InGaNSb (Pmn21)
functional: r²SCAN+rVV10+SOC
remark: doubtful: it includes the strain energy of another functional's geometry
formation energy: -0.15 eV/atom

ordered Sr0.5Ca0.5AuGa (P-3m1)
functional: LDA
remark: doubtful: it includes the strain energy of another functional's geometry
formation energy: -0.69 eV/atom

Pb2MgSnSe4 (P2/m)
functional: HSE06
formation energy: -0.71 eV/atom

Zr3NbAl2C2 (P3m1)
functional: HSE06
remark: doubtful: it includes the strain energy of another functional's geometry
formation energy: -0.76 eV/atom

VGeBi (I4mm)
functional: LDA
formation energy: 0.12 eV/atom

Ba6Sr2CaZn3 (Cmm2)
functional: BEEF-vdW
formation energy: -0.11 eV/atom

Sr2Ru4GaGeAs2 (Amm2)
functional: r2SCAN
formation energy: -0.63 eV/atom

Mg2Sc3AlO8 (R-3m)
functional: RPA@r²SCAN
formation energy: -3.50 eV/atom

double perovskite LiBa2ReO6
functional: HSE06
formation energy: -2.34 eV/atom

Ti3Te (Pm-3n)
functional: HSE06
remark: doubtful: it includes the strain energy of another functional's geometry
formation energy: -0.37 eV/atom

Mo7Al (Cmmm)
functional: PET-OMat-S (machine-learned potential)
formation energy: -0.01 eV/atom

Cd4SSe3 (R3m)
functional: SCAN
remark: doubtful: it includes the strain energy of another functional's geometry
formation energy: -0.71 eV/atom

ordered Be2Ge0.5Sn0.5 (R-3m)
functional: PBEsol
formation energy: 0.39 eV/atom

Ir2RhPt (I-4m2)
functional: SevenNet-0 (machine-learned potential)
formation energy: 0.02 eV/atom

TiRuPdPt (Pmmm)
functional: r2SCAN
formation energy: -0.60 eV/atom

Mg4CuGa (I422)
functional: r²SCAN+SOC
formation energy: -0.11 eV/atom